{"formula": "gas-phase ligand exchange Cu(P(CH3)3)Cp + Al(CH3)3 → Cu(P(CH3)3)(CH3) + Al(CH3)2Cp", "xc": "transition-state theory with Eckart tunneling on PBE0-D3(BJ)//ωB97X-D3(BJ)", "remark": "not checked against measurements; in ωB97M-V at 300 °C it's limited by the products' separation, so only an upper bound; overstated, as the saddle lies below the reactants", "log10 k at 100 °C (high-pressure limit, k in cm³ molecule⁻¹ s⁻¹)": -17.6, "log10 k at 200 °C (high-pressure limit, k in cm³ molecule⁻¹ s⁻¹)": -15.8, "log10 k at 300 °C (high-pressure limit, k in cm³ molecule⁻¹ s⁻¹)": -14.7, "log10 k at 400 °C (high-pressure limit, k in cm³ molecule⁻¹ s⁻¹)": -14.0}